First-principles data

Task: estimate the r²SCAN result for the (01-2) surface plane of Mo3Nb8O32Rh (P1).
Answer: surface energy 0.6 J/m2

Task: estimate the r²SCAN result for the (114) surface plane of Ge7Ti4Zn (I-4m2).
Answer: surface energy 1.3 J/m2

Q: What does r²SCAN give for the (121) surface plane of TaVW (Imma)?
A: The surface energy is 3.4 J/m2.

Task: estimate the r²SCAN result for the (010) surface plane of La2MgO12Sr2Ti3 (P1).
Answer: surface energy 1.3 J/m2